1. ThTl<sub>3</sub> [Pm-3m]: r²SCAN with the coupling to phonons electronic specific heat coefficient γ calculated with r2SCAN 7.62 mJ/(mol K²)
2. orthorhombic Ti₄ZnB₆ [Cmmm]: r²SCAN with the coupling to phonons electronic specific heat coefficient γ calculated with r2SCAN 7.16 mJ/(mol K²)
3. Ta<sub>2</sub>V<sub>3</sub>Ge [Cmcm]: r²SCAN with the coupling to phonons electronic specific heat coefficient γ calculated with r2SCAN 25.49 mJ/(mol K²)
4. Hf<sub>5</sub>O<sub>2</sub>N<sub>5</sub> [C2/m]: r²SCAN with the coupling to phonons electronic specific heat coefficient γ calculated with r2SCAN 2.97 mJ/(mol K²)
5. Hf6BC5 [C2/m]: r²SCAN with the coupling to phonons electronic specific heat coefficient γ calculated with r2SCAN 7.47 mJ/(mol K²)